Calculated properties

According to DFT-PBEsol, monoclinic BaSrC2O6 in Pm has a static dielectric constant of 8.4.